Computed values

r2SCAN predicts that CaIr2In5 [Immm] has a field gradient Vzz (Ir) of 14.6 ×10²¹ V/m² and a field gradient's asymmetry (Ir) of 0.50.